Computed values

Formula & Space group & Method & Remark & Result \\
\hline
Rb2KRhF6 (rubidium potassium rhodium fluoride) & #225 & B1WC & - & calculated direct gap E_g,dir 4.252 eV \\
MoIr2Al intermetallic & #123 & MACE-MPA-0 (machine-learned potential) & - & atomic volume 14.2 Å³ per atom \\
Ni2CuAl3 intermetallic & #10 & EAM (force field) & - & atomic volume 13.5 Å³ per atom \\
BaMnSb (barium manganese antimonide) & #129 & hybrid DFT (HSE06) & not the ground state & total magnetic moment per atom 1.36 μB/atom \\